Calculated properties

| Crystal | Case | Method | Remark | Surface-normal component of the infrared intensity per cell [km/mol] |
|---|---|---|---|---|
| H/Si(001)-(2×1) (fully covered apart from the reacting sites) | band of the Si-H stretch of SiH2 bonded to Cl and Ge (2 modes per cell) at the reacting site after the step SiH2Cl2(g) → SiH2Cl* + Cl* (at neighbouring atoms of two dimers in one row (bare Ge and bare Ge)), 2.4 nm² supercell | PBEsol | not checked against measurements; the product may have lower forms | 14 |